[DD-r2SCANH] O₇SrV₃ (Pmmn, #59), Cl_O (2-fold site), 1/28 substitution: computed widest gap near the Fermi level = 4.021 eV, computed gap between filled and empty levels = 4.021 eV, net spin moment of the cell = 13 μB, largest spin moment on one atom = 1.831 μB
[optB88-vdW] Co₂IrMn₃Si₆ (C2/m, #12) (remark: doubtful: it includes the strain energy of another functional's geometry): energy of mixing from MnCoSi2 and MnIrSi2 in the P4/mmm structure = 7.968 meV/atom